Calculated properties

| crystal | symmetry | system | functional | remark | work function Φ [eV] | expt. |
|---|---|---|---|---|---|---|
| osbornite (titanium nitride) | - | (001) slab, 8.5 Å film | PBE | - | 2.8 | TiN (Fm-3m): work function 3.74 eV (approximate value) |
| HfNbS4 | P2/m | sheet, 1 layer | PBE | - | 5.4 | - |
| L12 Au3Ag | - | (111) slab, 4.7 Å film | AM05 | doubtful | 5.3 | - |
| Fe2As (diiron arsenide) | P4/nmm | (100) slab, 5.4 Å film | PBEsol | - | 4.6 | - |